| formula | system | method | remark | zero-point correction ΔE_ZPE for the intact molecule adjacent to the bond before reaction (vs. isolated molecule and pristine glass) [eV] |
|---|---|---|---|---|
| amorphous phase of HfAl2O5 | reaction Al-O + H2 → Al-H + H-O of one molecule with one Al-O bond, single typical site: bond length 1.82 Å, Al under attack with 5 O neighbors, departing O with 3 Al neighbors and angles to the bond of 98° and 132° | r2SCAN+rVV10 | a learned potential made the glass; other bonds change too | 0.22 |
| amorphous phase of GeSe | reaction Ge-Ge + NH3 → Ge-NH2 + H-Ge of one molecule with one Ge-Ge bond, one typical site, d(Ge–Ge) = 2.64 Å, attacked Ge bound to 2 Se + 1 Ge, leaving Ge to 2 Se + 2 Ge, ∠(attacked–leaving–neighbor) = 109°, 111°, 131° | r2SCAN+rVV10 | a learned potential made the glass; includes a lasting rearrangement of the glass | 0.12 |
| amorphous Si28B6P4O75 (BPSG, 3 B : 2 P : 14 Si) | reaction B-O + CH3OH → B-OCH3 + H-O of one molecule with one B-O bond, attack on B in one BO3 unit, breaking a representative 1.35 Å bond to the O that bridges 1 B and 1 Si at 149° | r2SCAN+rVV10 | the glass is a bond-switching model; the energy may include a settling of the glass | 0.14 |